## (001) Ni5GeAs2 surface (Immm, No. 71), 5.6 Å thick layer
PBEsol+DMFT results
largest screened d-shell local moment in the paramagnetic phase: 0.121 μ_B
largest instantaneous d-shell moment m_inst: 1.012 μ_B
mass enhancement factor: 1.442

## (010) Ta2VO6 surface (C2/m, No. 12), 5.6 Å thick layer
PBEsol+DMFT results
largest screened d-shell local moment in the paramagnetic phase: 2.943 μ_B
largest instantaneous d-shell moment m_inst: 3.027 μ_B

## YAP (YAlO3), substitutional Pd on the Al site, doped with 25% palladium
PBEsol+DMFT results
largest screened d-shell local moment in the paramagnetic phase: 0.738 μ_B
largest instantaneous d-shell moment m_inst: 1.178 μ_B

## Mn2Ge (I4/mmm)
PBEsol+DMFT results
largest screened d-shell local moment in the paramagnetic phase: 2.047 μ_B
largest instantaneous d-shell moment m_inst: 2.713 μ_B

## RhCo (P4mm)
PBEsol+DMFT results
largest screened d-shell local moment in the paramagnetic phase: 0.910 μ_B
largest instantaneous d-shell moment m_inst: 1.689 μ_B
mass enhancement factor: 2.047

## Li2NiO6I (R3, No. 146), neutral vacancy on the Ni sublattice, 40-atom simulation cell
PBEsol+DMFT results
largest screened d-shell local moment in the paramagnetic phase: 0.000 μ_B
largest instantaneous d-shell moment m_inst: 1.206 μ_B

## rutile RuO2
PBEsol+DMFT results
largest screened d-shell local moment in the paramagnetic phase: 0.675 μ_B
largest instantaneous d-shell moment m_inst: 1.669 μ_B

## MnCoGa2 (I4/mmm, No. 139), substitutional Sn on the Ga site, substituted fraction x = 1/16
PBEsol+DMFT results
largest screened d-shell local moment in the paramagnetic phase: 2.608 μ_B
largest instantaneous d-shell moment m_inst: 2.958 μ_B

## VMo3B4 (Pm, No. 6)
PBEsol+DMFT results
largest screened d-shell local moment in the paramagnetic phase: 0.152 μ_B
largest instantaneous d-shell moment m_inst: 1.768 μ_B
mass enhancement factor: 1.125

## CoCuInBi (Pmn21, No. 31)
PBEsol+DMFT results
largest screened d-shell local moment in the paramagnetic phase: 0.409 μ_B
largest instantaneous d-shell moment m_inst: 1.440 μ_B
mass enhancement factor: 1.579

## (010) Fe2P2O7 surface (P21/c, No. 14), 9.8 Å thick layer
PBEsol+DMFT results
largest screened d-shell local moment in the paramagnetic phase: 3.887 μ_B
largest instantaneous d-shell moment m_inst: 3.901 μ_B

## Y3Ir2NiAl3 (P31m, No. 157)
PBEsol+DMFT results
largest screened d-shell local moment in the paramagnetic phase: 0.000 μ_B
largest instantaneous d-shell moment m_inst: 0.998 μ_B

## TbMn2Si2 (I4/mmm, No. 139), substitutional Mg on the Mn site, substituted fraction x = 1/10
PBEsol+DMFT results
remark: not the ground state
largest screened d-shell local moment in the paramagnetic phase: 2.027 μ_B
largest instantaneous d-shell moment m_inst: 2.651 μ_B

## (110) FeCr2Se4 surface (C2/m, No. 12), 13.6 Å thick layer
PBEsol+DMFT results
largest screened d-shell local moment in the paramagnetic phase: 3.452 μ_B
largest instantaneous d-shell moment m_inst: 3.684 μ_B

## CrPt5P (P4/mmm, No. 123), neutral vacancy on the Pt sublattice (11-fold site), 28-atom simulation cell
PBEsol+DMFT results
largest screened d-shell local moment in the paramagnetic phase: 3.724 μ_B
largest instantaneous d-shell moment m_inst: 3.921 μ_B

## (010) V3Se4 surface (C2/m, No. 12), 6.7 Å thick layer
PBEsol+DMFT results
remark: not the ground state
largest screened d-shell local moment in the paramagnetic phase: 2.564 μ_B
largest instantaneous d-shell moment m_inst: 2.876 μ_B